DFT results

Crystal  Symmetry  Method  Poisson's ratio (Hill average)  Longitudinal speed of sound in a polycrystal [km/s]  Transverse speed of sound in a polycrystal [km/s]  Elastic Debye temperature [K]
CsRbS  F-43m  PBEsol  0.325  2.720  1.386  134.5